Simulation summary

We ran rev-vdW-DF2 on cyclo[CH(SiI₂)CHCHCHCH] on Si-terminated tetragonal MoSi₂(112) (remark: the surface itself rearranges) and found that its shortest I-Si distance (adsorbate I, surface Si) is 2.92 Å, its shortest Si-Mo distance (adsorbate Si, surface Mo) is 2.54 Å, its nearest-neighbour distance from adsorbate Si to surface Si is 2.78 Å, its shortest C-Si distance (adsorbate C, surface Si) is 1.95 Å, its maximum I-Si bond length within the adsorbate is 2.64 Å and its d_Si–C of the adsorbed species is 1.92 Å.
When SiBr3I adsorbed on Si-terminated ZrSi2(021) (axes c < a < b) is calculated with rev-vdW-DF2, the shortest I-Si distance (adsorbate I, surface Si) is 3.01 Å, the shortest I-Zr distance (adsorbate I, surface Zr) is 3.05 Å, the maximum Br-Si bond length within the adsorbate is 2.25 Å and the d_Si–I of the adsorbed species is 2.63 Å.
We ran r²SCAN+rVV10 on the SiH₂I₂/NiSi(010) adsorption system, bare substrate, Pnma axes with b < a and b < c (adsorbed without dissociation, 0.89/nm²) (remark: partly dissociated, with a bond stretched by over 18%; the thin slab distorts; the surface is metastable, as it has a lower form; at best metastable, as a reacted form is lower in r2SCAN+rVV10) and found that its shortest adsorbate–surface I–Si distance is 2.62 Å, its nearest adsorbate Si–surface Si bond distance is 2.38 Å, its largest change in I-Si bond length on adsorption is 0.485 Å and its largest change in Si-H bond length on adsorption is 0.018 Å.
When surface-bound I2 on silicon-terminated NiSi₂(111) is calculated with rev-vdW-DF2, the shortest I-Si distance (adsorbate I, surface Si) is 2.70 Å, the shortest I-Ni distance (adsorbate I, surface Ni) is 3.02 Å and the r(I–I) within the adsorbate is 2.94 Å.
We ran rev-vdW-DF2 on atomic I adsorbed on Si-terminated TaSi2(10-12) precovered with 6.5 I per nm² (cell cross-section 1.53 nm^2) (remark: the search may have missed a lower arrangement of the layer) and found that its shortest I-Si distance (adsorbate I, surface Si) is 2.54 Å and its shortest I-Ta distance (adsorbate I, surface Ta) is 2.92 Å.
When surface-bound SiI₃ on silicon-terminated CoSi₂(111) is calculated with rev-vdW-DF2 (remark: some starts fell apart, so it may be short-lived), the shortest I-Si distance (adsorbate I, surface Si) is 3.09 Å, the shortest Si-Co distance (adsorbate Si, surface Co) is 2.22 Å, the nearest-neighbour distance from adsorbate Si to surface Si is 2.90 Å and the d_I–Si of the adsorbed species is 2.57 Å.